DFT results

compound; case; method; remark; result
H-passivated GaN(0001), except at the reaction site; "reaction NH3(g) + C2H5* → NH2* + C2H6(g) (exchange with a surface group; the molecule's H atom bonds to the surface group's C atom, and the rest of the molecule stays on the surface) at a surface Ga atom, H adatoms at 0.75 per surface atom, one of them on an adjacent Ga, 1.05 nm² cell"; r2SCAN+rVV10; not checked against measurements; "reaction energy excluding product desorption (separated reactants to adsorbed products) -0.72 eV; desorption energy of the gas-phase product 0.06 eV"
the reaction Rh(CH2CHCHCH2)(Cp)* → Rh(CH2CHCCH2)(Cp)* + H* on Rh(111) precovered with 1.9 (Cp) per nm²; 1.57 nm² cell; RPBE//rev-vdW-DF2; DFT didn't follow the whole path; E_a,app (from the gas-phase reactant) 2.62 eV